Calculated properties

potassium sulfocyanate (space group Cm, #8) / r2SCAN meta-GGA / formation energy from the elements -0.5 eV/atom; vs experimental value: KSCN (Pbcm): formation enthalpy -203.4 kJ/mol (298 K)
GaIr3Se5 (space group Pmn21) / r²SCAN+rVV10 / formation energy from the elements -0.4 eV/atom
FeClF2 (space group C2221) / r²SCAN+U / formation energy from the elements -2.0 eV/atom
ClF6Ga2Tl (space group Cm, #8) / r2SCAN meta-GGA / formation energy from the elements -2.5 eV/atom
F6Mn (space group P-1, #2) / r²SCAN+U+rVV10 / formation energy from the elements -1.6 eV/atom
chromium(III) oxyhydroxide (space group Pnnm, #58) / r2SCAN meta-GGA / formation energy from the elements -1.9 eV/atom; vs experimental value: Cr2O3(H2O) (phase not stated): formation enthalpy -358 kcal/mol (298 K)
B2CPt2Th (space group I4/mmm, #139) / r2SCAN meta-GGA / formation energy from the elements -0.7 eV/atom
InO6Sr2Tc (space group P4/m, #83) / r2SCAN meta-GGA / formation energy from the elements -2.4 eV/atom
CoAlO2(OH)2 (space group P21/m) / r²SCAN+rVV10 / formation energy from the elements -1.9 eV/atom
O3Rb2Sn2 (space group I213, #199) / GGA-PBE / formation energy from the elements -1.4 eV/atom
α-Fe2O3 (space group R-3c) / GGA-PBE / formation energy from the elements -1.3 eV/atom; vs experimental value: formation enthalpy -824.2 kJ/mol (haematite, 298.15 K)
diiron arsenide (space group Pnma, #62) / r2SCAN meta-GGA / formation energy from the elements 0.0 eV/atom
BaF2 (space group P6222) / GGA-PBE / formation energy from the elements -3.6 eV/atom; vs experimental value: BaF2 (Fm-3m): formation enthalpy -286.9 kcal/mol (single crystal, 298 K)
perovskite cerium tantalum nitride (space group Pnma, #62) / r2SCAN meta-GGA / formation energy from the elements -1.5 eV/atom
NiO6Pd3 (space group Immm, #71) / r²SCAN+U / formation energy from the elements -0.7 eV/atom
ZrAl4C4 (space group R-3m) / r2SCAN meta-GGA / formation energy from the elements -0.4 eV/atom
Br3IZr2 (space group Pm, #6) / r²SCAN+rVV10 / formation energy from the elements -1.4 eV/atom
HMg2Sb (space group R-3m, #166) / r2SCAN meta-GGA / formation energy from the elements -0.3 eV/atom
Cr2Li3MnO6 (space group P-1, #2) / r²SCAN+U / formation energy from the elements -2.3 eV/atom
U2Os2C (space group P4/mmm), no spin / r2SCAN meta-GGA / formation energy from the elements -0.1 eV/atom
lead hafnium oxide (space group Pnma, #62) / r²SCAN+rVV10 / formation energy from the elements -2.7 eV/atom
AcBaCu2O5 (space group P4/mmm, #123) / r2SCAN meta-GGA / formation energy from the elements -2.1 eV/atom
cesium metaperiodate (space group P4/nbm, #125) / r2SCAN meta-GGA / formation energy from the elements -0.7 eV/atom
Ba2O7SrZr2 (space group Cc, #9) / r2SCAN meta-GGA / formation energy from the elements -3.5 eV/atom